compound  space group  case  theory  net magnetization [μB/atom]
Zn2Cr3AlSe8  #166  -  HSE12  0.64
ScCo4Sb2  #136  (100) face, thickness t = 10.9 Å  HSEsol  1.01
WCo8  #139  (001) face, thickness t = 7.0 Å  HSE06 hybrid DFT  1.46
MnFeSi  #189  (10-10) face, thickness t = 16.4 Å  r2SCAN meta-GGA  1.73